DFT results

Calculations on the neutral Ag vacancy (V_Ag) (4-fold site) in CsAgCl3 (cesium silver chloride) (space group I4/mmm) (40-atom cell) with AM05 yield a density of states within about 0.4 eV of the Fermi level of 0.280 states/eV per atom.

With r2SCAN meta-GGA, we obtain for the neutral N vacancy (V_N) (site 1 of 3) in Ti8N4O (space group P-4m2) (26-atom cell) a density of states within about 0.4 eV of the Fermi level of 0.620 states/eV per atom.

Calculations on a neutral Mg-on-Pd antisite (Mg_Pd) (site 2 of 3) in Ca2MgPd4Sb3 (calcium magnesium palladium antimonide) (space group P-4m2) (30-atom cell) with HSE06 hybrid DFT yield a density of states within about 0.4 eV of the Fermi level of 0.307 states/eV per atom.

Calculations on Ti2RuRhCo2Al2 (space group P-4m2) with WC yield a density of states within about 0.4 eV of the Fermi level of 0.537 states/eV per atom and a largest spin moment on one atom of 0.015 μB.